Formula	System	Theory	Bond length r(Si–Si) in the reaction product (shorter of two bonds created) [Å]	d_Si–Si in the final state (FS), longer of two bonds formed [Å]
clean Si(111)-2×2 with adatoms	reaction Si2Cl6(g) → SiCl3* + SiCl3* (dissociative adsorption; SiCl3 goes to the Si rest atom and SiCl3 to the Si adatom) at an adatom and the nearest rest atom (bare Si and bare Si), 1.54 nm² cell	r²SCAN+rVV10	2.34	2.35